Si–O bond cleavage in Si(OH)3-OSiH3 (SiO2 cluster model) by two HF molecules in aqueous solution, 3 further explicit waters, etchant at 1 mol/L, its parts already together, associative path; B3LYP-D4/C-PCM (remark: this method missed its lab check); Gibbs energy change at 25 °C on going from the structure at the foot of the ωB97M-V barrier to the one at its top 62.0 kJ mol⁻¹
gaseous AlMe(vinyl), name: methyl(vinyl)aluminium; r2SCAN-D4//ωB97X-D3(BJ) (remark: not checked against measurements); vertical ionization potential 7.13 eV; adiabatic ionization energy 6.32 eV; vertical electron affinity (VEA) 0.46 eV; electron affinity (adiabatic) 0.84 eV; vertical photodetachment energy of the anion 1.10 eV
breakup of the free negative ion TaO2H⁻ into TaO2⁻ and H fragments; ωB97M-V//ωB97X-D3(BJ) (remark: not checked against measurements); reaction energy for dissociation at 0 K 3.02 eV
unimolecular decomposition of Si(O)HBr(g) to Si(O)H(g) and Br(g); ωB97M-V//ωB97X-D3(BJ) (remark: not checked against measurements); bond dissociation energy D_0 3.69 eV
rutile SnO2 (P42/mnm), O-site N, charge +3, spin 1, about C1 symmetry, nucleus: N with 1 O at 1.27 Å and 1 Sn at 2.22 Å, part of the defect and with the most spin; PBEsol on HSE06 geometries (remark: this charge is never the stable one); a_iso(¹⁴N) 22.3 MHz; ¹⁴N dipolar HFCC A_dip (A∥ = A_iso + 2A_dip) -15.8 MHz; ¹⁴N nuclear quadrupole coupling constant 2.07 MHz; spin density integrated over the atom's Voronoi cell 1.118 electrons
Hf_Mo–V_Te complex in free-standing monolayer 2H-MoTe2; r2SCAN+rVV10; favored charge state with the Fermi energy at the gap centre -1 e
amorphous SiO2 with a surface OH concentration of 4.1 × 10¹⁴ cm⁻², etch step (*O)SiF3 + HF(g) → *OH + SiF4(g) (HF breaking the last Si-O back bond; once the site has reacted with 2 HF), at a site where one Si atom starts bonded to F at 1.56, F at 1.57, F at 1.57, O at 1.60 Å, 1.45 nm² cell; transition-state theory on HSE06-D3(BJ)//r2SCAN+rVV10 (remark: r2SCAN+rVV10 missed its lab check on barriers; a lower path may exist; one patch of a glass that a learned potential made; one site of one small amorphous model; the surface is metastable, as it has a lower form); lg(r/s⁻¹) per free surface site at 25 °C, starting from the gas at a pressure of 1 Torr -11.4; lg(r/s⁻¹) per free surface site at 250 °C, starting from the gas at a pressure of 1 Torr -5.5; lg(r/s⁻¹) per free surface site at 600 °C, starting from the gas at a pressure of 1 Torr -2.3; log10 of the surface reaction rate constant in s⁻¹ at 25 °C, from the adsorbed state -9.0; log10 of the surface reaction rate constant in s⁻¹ at 250 °C, from the adsorbed state 0.1; log10 of the surface reaction rate constant in s⁻¹ at 600 °C, from the adsorbed state 5.0
SiO2 on Si(110) (model 2), Si dangling bond (backed by three Si, a centre of the Pb family) near the interface, 2.2 Å into the Si from interface 2; TASK (remark: one site in one model; the same calculation in HSE06 failed its lab check); U_eff (q = 0) 0.72 eV
a 2-atom Mo cluster on β-Si3N4(10-10) with 4.5 NH2 and 4.5 NH per nm², lowest form found, unreacted with the surface; r2SCAN+rVV10 (remark: this method missed its lab check; may include a change of the surface itself); formation energy per atom with respect to bulk metal 3.83 eV; cluster binding energy per atom with respect to atoms in vacuum (> 0 if bound) 2.16 eV
Ta(CH3)3Cl2* + SiCl3* → Ta(CH3)3Cl* + SiCl4* on TaSi2(10-12) (Si termination); RPBE//rev-vdW-DF2; transition-state energy relative to the separately adsorbed reactants 1.58 eV
otherwise uncovered silicon (001) surface with 2×1 periodicity, reaction SiCl3* → SiCl2* + Cl* (decomposition of an adsorbed fragment; the group's Cl moves to a surface Si atom that is two bonds from its site, and its Si atom bonds to a surface Si atom that is two bonds from its site) at the two atoms of one dimer (Si-SiCl3 and Si-Cl), 2.36 nm² cell; r2SCAN+rVV10 (remark: not checked against measurements); ΔEr to the product at the lowest-energy site found -0.76 eV
low-density non-crystalline InGaZnO4 (mass density 4.75 g/cm³), Ga atom (bonded to 4 O; 3.53 Å from the defect) at interstitial H (charge +1; as a hydroxyl; nearest metals Ga at 2.5 Å, In at 2.8 Å, In at 2.9 Å, In at 3.0 Å and In at 3.0 Å); LAK on r2SCAN geometries (remark: such values missed their lab check; a learned potential made the glass; includes a lasting rearrangement of the glass); gallium-71 quadrupolar coupling C_Q 25.5 MHz